DFT results

Task: estimate the PBEsol on HSE06 geometries result for the C–N complex (C<sub>O</sub>–N<sub>O</sub>) in α-Al<sub>2</sub>O<sub>3</sub> (spin-1 center in the +1 charge state, symmetry close to C1) (remark: the ground state is unsure).
Answer: total spin population on the Al atoms 0.33 electrons, total spin population on the C atoms 0.97 electrons, total spin population on the N atoms 0.37 electrons and total spin population on the O atoms 0.33 electrons